| compound | space group | system | functional | remark | result |
|---|---|---|---|---|---|
| tetragonal YC2 | I4/mmm, #139 | biaxially strained by -2% in the (001) plane | SOGGA | - | density of states within about 0.2 eV of the Fermi level 0.246 states/eV per atom; mean Fermi velocity 9.595 10⁵ m/s; energy relative to the unstrained cell 10.56 meV/atom; mean in-plane stress, positive in tension -6.551 GPa |
| AlSBr | Pmn21, #31 | - | HSE06+D3 | without LO-TO splitting | highest zone-center phonon frequency 485 cm⁻¹ |
| PtNiCuAl3 | P3m1 | -2.4% uniaxial strain along [1-100] | r²SCAN | - | calculated band gap 0.00 eV |
| AuPd2Zr | I4/mmm, #139 | external pressure of 20 GPa | EAM (force field) | - | volume 16.1 Å³ per atom |
| AlInPAs | P-4m2, #115 | - | LDA | - | formation energy -0.36 eV per atom |
| TiZrHfTe6 | P3m1, #156 | - | rVV10 | - | volume 30.2 Å³ per atom |
| Mg6SO3Se2 | P1, #1 | biaxially strained by +2% in the (100) plane | v2-sregTM | - | calculated band gap 1.78 eV |
| Al2Sr3As4 | C2/c, #15 | biaxially strained by +0.75% in the (100) plane | r²SCAN+D3(BJ) | - | mean electronic relative permittivity 7.975; long-wavelength refractive index (mean over directions) 2.824 |
| Pb4SSe2Te | P4/mmm, #123 | biaxially strained by +0.5% in the (001) plane | r²SCAN | - | energy relative to the unstrained cell 0.624 meV/atom; mean in-plane stress, positive in tension 0.652 GPa |
| Zn2PtAg | P4/mmm | - | LAK | doubtful: it includes the strain energy of another functional's geometry | formation energy -0.26 eV per atom |
| zinc-blende MgSe | - | - | r²SCAN | - | mean lattice thermal conductivity at 300 K 27.41 W/(m K); mean lattice thermal conductivity at 300 K with a single isotope of each element 30.43 W/(m K) |
| CaMgSe2 | C2/m | - | HSE06 | - | calculated band gap 2.99 eV |
| BSiGeP | Cc | - | MS-PBEl | - | energy of mixing from BSi2P and BGe2P in the I-42d structure -0.743 meV/atom |
| MnCr2Ti | F-43m, #216 | - | GGA-PBEsol | - | formation energy -0.10 eV per atom |
| Zr3CN2 | P-62m, #189 | - | r²SCAN | - | resistivity from phonons at 300 K (in the basal plane) 120.6 μΩ cm; resistivity from phonons at 300 K (along c) 48.63 μΩ cm; electron-phonon coupling constant λ 1.138; electrons' mean free path at 300 K 1.825 nm |
| AuSrSi | I-4m2, #119 | - | GGA-PBEsol | - | formation energy -0.63 eV per atom |